Computed values

DB_N (back bonds to two Si) near the Si(110)/SiO₂ interface (nitrided SiO₂), in the silicon, 0.2 Å away from interface 2 by HSE06 hybrid DFT (remark: one site in one model; the defect moves or rebonds away from this site; this method missed its lab check) → a_iso (29Si, atom with the most spin, q = 0) -310.6 MHz